formula	space group	system	theory	remark	result
PuO2	Fm-3m	Cl substituting for O, 1 in 16	hybrid DFT (HSE06)	-	net spin moment of the cell 33 μB
Al2O3	P63/mmc	(10-10) surface, 10.5 Å film	DFT (r2SCAN)	-	ionization energy 6.33 eV
Cs3RbAg2Bi2	Pm	potassium replacing cesium (K_Cs) (site 1 of 3), 8.33% K	hybrid DFT (HSE06)	-	lattice constant a 7.152 Å; lattice constant b 6.908 Å; lattice constant c 7.361 Å; mean distance from the doped site to its 15 nearest neighbours 4.207 Å; change in volume per atom -1.134 %
Sc5Ru4In	P4/mmm	(101) surface, 9.4 Å film	DFT (PBEsol)	-	work function 3.67 eV
SrAl4O7	C2/c	-	r2SCAN+D3(BJ)-ATM	-	formation energy -3.34 eV per atom
2H-AgAlO2	-	indium replacing silver (In_Ag), 12.5% In	optPBE-vdW	-	calculated gap between filled and empty levels 0.382 eV
Yb3Ag2HgGe3	Amm2	-	DFT (PBEsol)	-	volume 20.4 Å³ per atom
Zr2Co2Sn(110) slab	Cmmm	14.9 Å film	hybrid DFT (HSE06)	-	calculated band gap 0.00 eV
delta-WN	-	zirconium replacing tungsten (Zr_W), 1 in 18	PET-MAD-S 1.6 (machine-learned potential)	-	substitution energy -3.42 eV
Mg2InCr3S8	R-3m	silver replacing magnesium (Ag_Mg), 1 in 4	PBEsol+DMFT	not the ground state	largest lasting moment of a d shell in the paramagnet 3.136 μB; largest instantaneous moment of a d shell 3.341 μB
BaSr3S4	P4/mmm	-	r2SCAN+D3(BJ)	-	electron effective mass 0.44 electron masses
ZrTaSn2Se8	P2/m	2D slab, 1 layer	r2SCAN+D3(BJ)	-	formation energy -0.72 eV per atom